Simulation summary

Calculations on intermetallic NbNi9Al2 (P4/mmm) with r²SCAN yield an electrons per atom (filled shells, Nb 4d) of 4.4, a band centre from the Fermi level (filled shells, Nb 4d) of -3.59 eV, an electrons per atom (filled shells, Ni 3d) of 8.9, a band centre from the Fermi level (filled shells, Ni 3d) of -2.08 eV, an electrons per atom (filled shells, Al 3p) of 2.4 and a band centre from the Fermi level (filled shells, Al 3p) of -4.30 eV.
With r²SCAN, we obtain for FeSnOS (P4/nmm) an electrons per atom (filled shells, Fe 3d) of 6.2, a band centre from the Fermi level (filled shells, Fe 3d) of -4.05 eV, an electrons per atom (filled shells, Sn 5s) of 1.8, a band centre from the Fermi level (filled shells, Sn 5s) of -6.51 eV, an electrons per atom (filled shells, Sn 5p) of 1.5 and a band centre from the Fermi level (filled shells, Sn 5p) of -4.14 eV.